Simulation summary

Crystal & Symmetry & System & Functional & Result \\
\hline
Bi3SbTe6 & P21/m & - & r2SCAN+rVV10 & theoretical density 7.04 g/cc; decomposition energy (negative if stable) 43 meV/atom; energy of cohesion 2.71 eV/atom \\
orthorhombic zirconium germanide ZrGe2 & Cmcm & (0 1 0)-oriented surface & r2SCAN & work function 4.25 eV \\
NaPt2Te3 & P-3m1 & - & r2SCAN+rVV10 & cell volume per atom 26.3 Å^3/atom \\
hexagonal Y-Co-Al compound Y10CoAl3 & P6_3/mmc & - & r2SCAN+rVV10 & theoretical density 4.52 g/cc; decomposition energy (negative if stable) 15 meV/atom; energy of cohesion 4.50 eV/atom; total DOS at the Fermi energy 0.79 per eV per atom \\
cubic silver aluminum oxide AgAl5O8 & F-43m & - & r2SCAN+rVV10 & theoretical band gap Eg 1.97 eV \\
monoclinic hafnium carbide Hf6C5 & C2/m & - & a learned potential, quasi-harmonic to first order, on a structure that the potential relaxed and DFT didn't & average linear thermal expansion coefficient at room temperature (machine-learning potential) 5.0 ×10⁻⁶ K⁻¹; average linear CTE (300–1000 K, MLIP) 5.9 ×10⁻⁶ K⁻¹; average Grüneisen parameter at room temperature from a machine-learning potential 1.33; thermal pressure coefficient αK_T at room temperature (MLIP) 3.11 MPa/K \\
GaAl4Sb5 & Imm2 & (010) surface & r2SCAN+rVV10 & γ_surf 0.72 J m-2 \\
monoclinic gallium rhodium tin oxide Ga16RhSn7O32 & Cm & (1 0 0)-oriented surface & r2SCAN & γ_surf 0.95 J m-2 \\